Si2GeSn (P-4m2), +2% biaxial strain in the (001) plane, other dimensions held
functional: PET-MAD-S 1.6 (machine-learned potential)
strain-induced change in total energy: 8.857 meV atom⁻¹
average in-plane stress (tensile positive): 2.795 GPa

MoTe2, two-dimensional structure
functional: Stillinger-Weber (force field)
average two-dimensional elastic modulus E2D: 80.46 N/m

trigonal Ag5InSbO6 (P312, #149)
functional: MACE-MPA-0 (machine-learned potential)
formation energy from the elements: -0.86 eV/atom

hexagonal ZnIn2S4 (P63mc, #186), uniaxial [1-100] strain of -3%, laterally clamped
functional: PBE+D3(BJ)
remark: without LO-TO splitting
ω_max(Γ): 377 cm^-1